{"compound": "α-cristobalite SiO2(101) with a single-silanol density of 4.9 nm⁻²", "system": "band of the Si-O stretch of O bonded to Hf and Si (one mode per cell) at the reacting site after the step Hf-O-H* + InMe3 → Hf-O-InMe2* + CH4 (earlier: HfCl4 binds at O-H and loses Cl as HCl, then H2O replaces the grafted group's Cl with OH, releasing HCl (three times)), supercell cross-section 1.6 nm²", "method": "PBEsol", "remark": "such values missed their lab check in r2SCAN+rVV10; noisy force constants; the product may have lower forms", "harmonic wavenumber [cm-1]": 1014}
{"compound": "SiMe3(NMe2) adsorbed on amorphous Ta2O5 with 4.7 OH per nm²", "system": "coverage 0.79 per nm², reacted: SiC5H16N (with H from the surface, unbound)", "method": "rev-vdW-DF2//r²SCAN+rVV10", "remark": "not checked against measurements; one small patch, and a learned potential made the glass; the surface is metastable, as it has a lower form; other products may be lower", "reactive adsorption energy from the gas (negative if exothermic) [eV]": -1.34}